DFT results

4H-SiC (space group P6₃mc), Mg–Cl complex (Mg_Si–Cl_C), in its lowest form at each charge
functional: HSE06
remark: not checked against measurements
E(-/0) - E_VBM: 2.79 eV
dε(0/-1)/dP, referenced to the VBM: 7 meV/GPa
linear pressure coefficient of E_CBM − ε(0/-1): -4 meV/GPa

HfSiO₄ (space group I4₁/amd), N substituting for O (N_O), net spin 1 μB at charge 0 and 0 μB at charge -1
functional: HISS
remark: this method missed its lab check
E(-/0) - E_VBM: 3.36 eV
E_CBM - E(-/0): 4.85 eV

θ-Al2O3 (space group C2/m), vacancy of O, on the O site with 3 Al neighbours at a mean 1.79 Å, net spin 0 μB at charge 0 and 1 μB at charge -1
functional: HISS
remark: this method missed its lab check
E(-/0) - E_VBM: 7.32 eV
E_CBM - E(-/0): 0.51 eV

zinc-blende GaP (space group F-43m), Rh on Ga's site, net spin 0 μB at charge +2 and 1 μB at charge +1
functional: HSE06
E(+/2+) - E_VBM: 0.07 eV
E_CBM - E(+/2+): 2.19 eV

β-Si₃N₄, O–O complex (Oᵢ–O_N), on the N site with 3 Si neighbours at a mean 1.73 Å, net spin 1 μB at charge 0 and 0 μB at charge -1
functional: r²SCAN
remark: this method missed its lab check
E(-/0) - E_VBM: 0.78 eV
E_CBM - E(-/0): 4.20 eV

wurtzite AlN (space group P63mc), Li on Al's site next to Y on Al's site, in its lowest form at each charge
functional: HSE06
remark: not checked against measurements
E(2-/-) - E_VBM: 1.91 eV
dε(-1/-2)/dP, referenced to the VBM: 9 meV/GPa
linear pressure coefficient of E_CBM − ε(-1/-2): 34 meV/GPa

ordered In₀.₇₅Al₀.₂₅As (space group P4̄3m), Pt substituting for In (Pt_In), an ordered alloy
functional: HSE06
remark: spin-orbit coupling matters here, and is left out; less sure for a partly filled d or f shell
E(0/+) - E_VBM: 0.22 eV
E_CBM - E(0/+): 0.82 eV
E(-/0) - E_VBM: 0.63 eV
E_CBM - E(-/0): 0.40 eV

substitutional carbon pair on neighboring Se sites in opposite sublayers of substrate-free monolayer WSe₂ (2H phase)
functional: rev-vdW-DF2
remark: such values missed their lab check
E(-/0) - E_VBM: 0.69 eV
E_CBM - E(-/0): 0.91 eV
vacuum-referenced (0/-1) charge transition level: -4.62 eV
E(2-/-) - E_VBM: 1.64 eV
E_CBM - E(2-/-): -0.04 eV
vacuum-referenced (-1/-2) charge transition level: -3.67 eV

bixbyite In₂O₃, Te substituting for O (Te_O), net spin 0 μB at charge +6 and 1 μB at charge +5, in a metastable form at charge +6
functional: r²SCAN
remark: it has rearranged away from the named sites; a lower state was found; one charge is never the lowest (negative U); an unsure charge correction; this method missed its lab check
E(5+/6+) - E_VBM: 0.52 eV
E_CBM - E(5+/6+): 1.15 eV

excess Mo atom in non-crystalline La₂Si₂O₇, mean over cells' lowest sites
functional: r²SCAN
remark: not checked against measurements; a learned potential made the glass
E(4+/5+) - E_VBM: 1.95 eV
E(3+/4+) - E_VBM: 2.82 eV
E(2+/3+) - E_VBM: 3.31 eV
E(0/2+) - E_VBM: 3.58 eV

interstitial Ti atom in amorphous hydrogenated silicon carbonitride, a-SiCN:H, containing 21 at.% H, mean over cells' lowest sites
functional: HSE06 on r2SCAN geometries
remark: not checked against measurements; the glass is a bond-switching model; the guest binds to a flaw of the glass in some cells; inside a band
E(2+/4+) - E_VBM: -0.11 eV

zinc-blende ZnSe (space group F-43m), Gd on Zn's site
functional: HSE06 + a hydrogenic model with r2SCAN's band mass
remark: the host's gap may be too narrow; this method missed its lab check; 4f levels left out
E(0/+) - E_VBM: 2.40 eV
E_CBM - E(0/+): 0.02 eV

cubic Y₂O₃, H–Ge complex (Hᵢ–Ge_Y), in its lowest form at each charge
functional: DD-r2SCAN
remark: its two charges lie on unlike sites or axes; not checked against measurements
E(0/2+) - E_VBM: 4.10 eV
dε(+2/0)/dP, referenced to the VBM: 45 meV/GPa
linear pressure coefficient of E_CBM − ε(+2/0): -16 meV/GPa

alpha-AlF3 (space group R-3c), S on F's site
functional: HSE06
remark: the host's gap may be too narrow; not checked against measurements
E(+/3+) - E_VBM: 2.95 eV
E_CBM - E(+/3+): 7.60 eV

α-quartz SiO₂ (space group P3₂21), C–As complex (C_O–As_Si), in its lowest form at each charge
functional: HSE06
remark: not checked against measurements
E(-/0) - E_VBM: 5.20 eV
dε(0/-1)/dP, referenced to the VBM: 48 meV/GPa
linear pressure coefficient of E_CBM − ε(0/-1): 57 meV/GPa

zincblende GaSb, vanadium substituting for Ga, net spin 2 μB at charge 0 and 3 μB at charge -1
functional: r²SCAN
remark: one charge would lose its carrier to a band; this method missed its lab check
E(-/0) - E_VBM: 0.51 eV
E_CBM - E(-/0): -0.08 eV

beta-Ga₂O₃, Si–Ca complex (Si_Ga–Ca_Ga), in its lowest form at each charge
functional: DD-r2SCAN
remark: not checked against measurements
E(0/+) - E_VBM: 1.26 eV
dε(+1/0)/dP, referenced to the VBM: -7 meV/GPa
linear pressure coefficient of E_CBM − ε(+1/0): 52 meV/GPa

rhombohedral Bi₂Se₃ (space group R3̄m), H substituting for Se (H_Se), on the 6c site with 3 Bi neighbours at a mean 2.85 Å
functional: DD-RSH-CAM + a hydrogenic model with r2SCAN's band mass
remark: spin-orbit coupling matters here, and is left out; this method missed its lab check
E(0/+) - E_VBM: 0.75 eV
E_CBM - E(0/+): 0.00 eV

ordered Hf₀.₅Zr₀.₅O₂ (space group Pc), O–Ta complex (Oᵢ–Ta_Hf), an ordered alloy, in its lowest form at each charge
functional: DD-r2SCAN
remark: not checked against measurements
E(-/+) - E_VBM: 2.43 eV
dε(+1/-1)/dP, referenced to the VBM: -2 meV/GPa
linear pressure coefficient of E_CBM − ε(+1/-1): 15 meV/GPa

rhombohedral LaAlO3 (space group R-3c), interstitial Ta
functional: DD-RSH-CAM
remark: a lower state may be missing; spin-orbit coupling matters here, and is left out; less sure for a partly filled d or f shell; r2SCAN misplaces the host's 4f levels; a charge may not be stable; the host's gap may be too wide; this method missed its lab check
E(0/+) - E_VBM: 5.69 eV
E_CBM - E(0/+): 0.73 eV
E(-/0) - E_VBM: 5.81 eV
E_CBM - E(-/0): 0.61 eV

wurtzite ZnO (space group P6₃mc), Rh substituting for Zn (Rh_Zn), in its lowest form at each charge
functional: HSE06
remark: not checked against measurements
E(+/2+) - E_VBM: 0.75 eV
dε(+2/+1)/dP, referenced to the VBM: -12 meV/GPa
linear pressure coefficient of E_CBM − ε(+2/+1): 29 meV/GPa

F on Se's site in free-standing monolayer SnSe (puckered)
functional: dielectric-dependent range-separated hybrid r2SCAN
remark: the defect holds the carrier little better than the perfect sheet does; an unsure charge correction; a charge is only barely stable; such values missed their lab check
E(2-/-) - E_VBM: 1.91 eV
E_CBM - E(2-/-): 0.28 eV
vacuum-referenced (-1/-2) charge transition level: -3.17 eV

ordered Mg₀.₂₅Zn₀.₇₅Se (space group P4̄3m), H substituting for Se (H_Se), an ordered alloy
functional: r2SCAN with HSE06 band edges
remark: the host's gap may be too narrow; this method missed its lab check
E(-/+) - E_VBM: 2.15 eV
E_CBM - E(-/+): 0.48 eV

interstitial O in amorphous In-Ga-O with an In/Ga atomic ratio of 1/5, at a site where it rests at charge 0 as a peroxide ion, with O bonded to Ga at 2.00 Å, Ga at 2.09 Å, and O bonded to Ga at 1.87 Å, Ga at 1.99 Å
functional: r²SCAN
remark: a learned potential made the glass; not checked against measurements, and a related check on crystals missed; one site in one model; includes a lasting rearrangement of the glass
E(2-/0) - E_VBM: 0.94 eV